First-principles data

With DFT-HSE06, we obtain for C13H9Cu2N3O4 in #7 a computed band gap of 2.87 eV.
With DFT-r2SCAN, we obtain for BaSrInNbO6 in #216 a computed band gap of 4.10 eV.
With r²SCAN+rVV10, we obtain for Rb2Au2TeSe in Amm2 a computed band gap of 2.01 eV.
Calculations on Tl2ZrBr4Cl2 in #12 with DFT-HSE06 yield a computed band gap of 3.66 eV.
With DFT-r2SCAN, we obtain for Ca3YPd8 in #160 a computed band gap of 0.00 eV.
With DFT-HSE06, we obtain for CsCaYF6 in #74 a computed band gap of 7.97 eV.
With DFT-HSE06, we obtain for C16H28N2O5S in #1 a computed band gap of 6.21 eV.
With DFT-HSE06, we obtain for PtVTe4 in #10 a computed band gap of 0.00 eV.
Calculations on BaCu(PO4)F in #19 with DFT-HSE06 yield a computed band gap of 3.96 eV.
Calculations on KNpBr6 in #12 with DFT-HSE06 yield a computed band gap of 1.81 eV.
Calculations on Cs2HfCl4F2 in #12 with r²SCAN+rVV10 yield a computed band gap of 4.76 eV.
Calculations on La4SnSe2S in Imma with DFT-HSE06 yield a computed band gap of 0.00 eV.
With DFT-HSE06, we obtain for Li2BaThBr8 in #10 a computed band gap of 4.66 eV.
With DFT-HSE06, we obtain for Ra3SeS2 in #164 a computed band gap of 3.15 eV.
With DFT-r2SCAN, we obtain for LaPtGeSi2 in #107 a computed band gap of 0.00 eV.
With GW (G0W0 from r²SCAN), we obtain for Ba3(BO3)(PO4) in #186 a computed band gap of 5.85 eV.
Calculations on Sr2TmSbO6 in #14 with DFT-HSE06 (remark: 4f levels left out) yield a computed band gap of 5.69 eV.
With r²SCAN+rVV10, we obtain for LiAg3HfTe4 in #215 a computed band gap of 1.87 eV.
With DFT-HSE06, we obtain for BaSr4H10 in #166 a computed band gap of 1.78 eV.
Calculations on RbHfF5 in #64 with DFT-r2SCAN yield a computed band gap of 7.53 eV.
Calculations on thenardite (Na2SO4) with DFT-HSE06 yield a computed band gap of 7.11 eV.
With DFT-HSE06, we obtain for Sr3GeS4 in Pmm2 a computed band gap of 1.82 eV.
Calculations on Mg2RuIrP2 in #72 with DFT-r2SCAN yield a computed band gap of 0.00 eV.
Calculations on PdCrSe4 in #74 with DFT-r2SCAN yield a computed band gap of 0.00 eV.
Calculations on Ni2Ge in #11 with DFT-HSE06 yield a computed band gap of 0.00 eV.
Calculations on ScRh2Zn in #123 with DFT-r2SCAN yield a computed band gap of 0.00 eV.
With r²SCAN+rVV10, we obtain for KBaAsS4 in #11 a computed band gap of 2.14 eV.
Calculations on PrRuO3 in #62 with DFT-HSE06 (remark: 4f levels left out) yield a computed band gap of 1.64 eV.
Calculations on Ba3AlAs3 in Cmce with DFT-HSE06 yield a computed band gap of 1.25 eV.
With DFT-HSE06, we obtain for CoNb2(P2O7)3 in P21/c a computed band gap of 2.45 eV.
With DFT-HSE06, we obtain for KYSiS4 in #4 a computed band gap of 3.87 eV.
With DFT-HSE06, we obtain for MnFe2NiN in #123 a computed band gap of 0.00 eV.